First-principles data

Formula  Symmetry  Case  Method  Remark  Result
K2CaZn2Te4  C2/m, #12  -  PBEsol  -  lowest zone-center optical phonon frequency (negative if imaginary) 44.03 cm-1
Ag3SeF  R3, #146  on the lattice of Ag3SF  PBEsol  -  lowest zone-center optical phonon frequency (negative if imaginary) 61.17 cm-1
Pb2SnZnTe4  Pm, #6  -  r2SCAN  -  lowest zone-center optical phonon frequency (negative if imaginary) 20.40 cm-1; average ε∞ 9.979; orientationally averaged refractive index in the long-wavelength limit 3.159
Cd2HfO4  C2/m, #12  +0.75% biaxial strain in the (001) plane  HSE06  -  lowest zone-center optical phonon frequency (negative if imaginary) 66.95 cm-1
Ta3W2Mo  P4/mmm  -  PET-OMat-S (machine-learned potential)  -  lowest zone-center optical phonon frequency (negative if imaginary) 66.85 cm-1
AuGeAs  P3m1, #156  -  HSE06  -  lowest zone-center optical phonon frequency (negative if imaginary) 99.02 cm-1
Cu4TiTe4  I-42m  -  r2SCAN  -  lowest zone-center optical phonon frequency (negative if imaginary) 63.63 cm-1; average ε∞ 11.86; orientationally averaged refractive index in the long-wavelength limit 3.444
ZrNbRu2  P4/mmm  -  PBEsol  -  lowest zone-center optical phonon frequency (negative if imaginary) 120.6 cm-1
Au2CdSiSe4  I-42m, #121  -  r2SCAN  -  lowest zone-center optical phonon frequency (negative if imaginary) -33.47 cm-1
BaAgBi  P63/mmc, #194  -  PET-OMat-S (machine-learned potential)  -  lowest zone-center optical phonon frequency (negative if imaginary) 20.83 cm-1
Sc2CoIn  P4/mmm, #123  -1% biaxial strain in the (100) plane  PBEsol  -  lowest zone-center optical phonon frequency (negative if imaginary) 105.8 cm-1
ZrGaInAl  Pmmm, #47  -  PET-MAD-S 1.6 (machine-learned potential)  doubtful: it relaxed to a cell whose proportions differ from the given one's by over 8%  lowest zone-center optical phonon frequency (negative if imaginary) 114.7 cm-1
LaLuCu2O2S2  P4mm, #99  -  SevenNet-0 (machine-learned potential)  -  lowest zone-center optical phonon frequency (negative if imaginary) 28.88 cm-1
pentacopper silicide  P-62m, #189  -  PET-OMat-S (machine-learned potential)  -  lowest zone-center optical phonon frequency (negative if imaginary) 117.2 cm-1
Ba2CaS3  Immm  -  MACE-MPA-0 (machine-learned potential)  -  lowest zone-center optical phonon frequency (negative if imaginary) 53.09 cm-1
LaFI2  P63/mmc, #194  -  PBEsol+D3  -  lowest zone-center optical phonon frequency (negative if imaginary) 22.80 cm-1
Sc3Te2Se  P-3m1, #164  -  HSE06  -  lowest zone-center optical phonon frequency (negative if imaginary) 94.24 cm-1
Ba2IrZnO6  Fm-3m, #225  -1% biaxial strain in the (001) plane  PBEsol  not the ground state  lowest zone-center optical phonon frequency (negative if imaginary) 88.80 cm-1
Be4CdS5  I-4m2, #119  -  PBEsol  -  lowest zone-center optical phonon frequency (negative if imaginary) 65.06 cm-1; average ε∞ 5.671; average lattice thermal conductivity at room temperature 20.16 W/(m·K); κ_lat ⊥ c at room temperature 26.07 W/(m·K); κl,avg (300 K, no isotope scattering) 20.86 W/(m·K); orientationally averaged refractive index in the long-wavelength limit 2.381
CdSiBi2  I-42d, #122  -  PBEsol  -  lowest zone-center optical phonon frequency (negative if imaginary) 11.70 cm-1
niobium diboride  P63/mmc, #194  -  PET-OMat-S (machine-learned potential)  -  lowest zone-center optical phonon frequency (negative if imaginary) 109.6 cm-1
CaIn2SnO6  R3  -  r2SCAN  -  lowest zone-center optical phonon frequency (negative if imaginary) 135.3 cm-1; average ε∞ 4.058; orientationally averaged refractive index in the long-wavelength limit 2.014; birefringence (ne − no) -0.047
Na2POF5  Imm2, #44  -  SevenNet-0 (machine-learned potential)  -  lowest zone-center optical phonon frequency (negative if imaginary) -67.77 cm-1
Ge5Si3  Pm  +1.2% biaxial strain in the (001) plane  GFN1-xTB (tight binding)  -  lowest zone-center optical phonon frequency (negative if imaginary) 55.73 cm-1
Mg6Ti2NbPb3  C2/m, #12  -  r2SCAN  -  lowest zone-center optical phonon frequency (negative if imaginary) 73.94 cm-1
Zr4CN  Cmmm, #65  +2% biaxial strain in the (010) plane, other dimensions held  PET-OMAD-S (machine-learned potential)  -  lowest zone-center optical phonon frequency (negative if imaginary) 53.60 cm-1
γ-nickel orthosilicate  -  +3% biaxial strain in the (111) plane  PET-OMat-S (machine-learned potential)  -  lowest zone-center optical phonon frequency (negative if imaginary) 141.6 cm-1
CdSnZn2Te4  I-4  +1.5% uniaxial strain along [001], other dimensions held  r2SCAN  -  lowest zone-center optical phonon frequency (negative if imaginary) 30.87 cm-1
beta-silicon carbide  -  -0.5% biaxial strain in the (111) plane  MACE-MPA-0 (machine-learned potential)  -  lowest zone-center optical phonon frequency (negative if imaginary) 748.8 cm-1
PtNO2F6  Cmmm, #65  -  HSE06+D3(BJ)  doubtful: it relaxed to a cell whose proportions differ from the given one's by over 8%  lowest zone-center optical phonon frequency (negative if imaginary) -553.5 cm-1
Zr4Si2CN  P-3m1  -  PBEsol  -  lowest zone-center optical phonon frequency (negative if imaginary) 87.09 cm-1
Ti2Ru3RhAl2  I-4m2, #119  -  PBEsol  -  lowest zone-center optical phonon frequency (negative if imaginary) 156.8 cm-1; ρph(300 K) in the ab plane 20.06 μΩ·cm; ρph(300 K) along c 13.48 μΩ·cm; EPC constant λ 0.234; electronic mean free path ℓ at room temperature 9.079 nm